Within GGA-PBE, Li7HfO6 (space group R3) is found to have a density of states within about 0.4 eV of the Fermi level of 0.392 states/eV per atom.
trigonal TaSi2C3 (space group No. 156) was studied in GGA-PBEsol, where its density of states within about 0.4 eV of the Fermi level equals 0.212 states/eV per atom.
cubic SiSb2 (space group No. 205) was studied in GGA-PBEsol, where its density of states within about 0.4 eV of the Fermi level equals 0.412 states/eV per atom.
Within WC, hexagonal Ta3AlC2 (space group No. 194) (-2% equibiaxial strain in (0001)) is found to have a density of states within about 0.4 eV of the Fermi level of 0.159 states/eV per atom.
rhombohedral PdNi3 (space group No. 166) (ferromagnetic) was studied in LAK, where its density of states within about 0.4 eV of the Fermi level equals 0.733 states/eV per atom, its spin polarisation near the Fermi level equals -62.26 % and its largest spin moment on one atom equals 1.077 μB.
cubic Ni4In5Ga3 (space group No. 215) (using the Pt4In5Ga3 cell parameters) was studied in r²SCAN (remark: doubtful), where its density of states within about 0.4 eV of the Fermi level equals 0.454 states/eV per atom.
Within rSCAN, Pd2Co7Sn3 (space group P3m1) is found to have a density of states within about 0.4 eV of the Fermi level of 0.748 states/eV per atom, a spin polarisation near the Fermi level of -54.01 % and a largest spin moment on one atom of 1.998 μB.
cubic Ag3CdNiSe4 (space group No. 215) (ferromagnetic) was studied in revPBE, where its density of states within about 0.4 eV of the Fermi level equals 0.718 states/eV per atom, its spin polarisation near the Fermi level equals -14.85 % and its largest spin moment on one atom equals 0.761 μB.
Within r2SCAN+rVV10, monoclinic Ti3SiSe8 (space group No. 12) is found to have a density of states within about 0.4 eV of the Fermi level of 0.281 states/eV per atom.
HfNb7C2N6 (space group Pmm2) (-1.2% biaxial strain in the (100) plane) was studied in GGA-PBE, where its density of states within about 0.4 eV of the Fermi level equals 0.435 states/eV per atom, its energy relative to the unstrained cell equals 7.628 meV/atom and its mean in-plane stress, positive in tension equals -9.057 GPa.
Within GGA-PBE, monoclinic TaNbC (space group No. 10) is found to have a density of states within about 0.4 eV of the Fermi level of 0.388 states/eV per atom and an energy relative to the Pm order of 1.214 meV/atom.
rhombohedral Hf6AlC7 (space group No. 166) was studied in PW91 (remark: doubtful), where its density of states within about 0.4 eV of the Fermi level equals 0.287 states/eV per atom.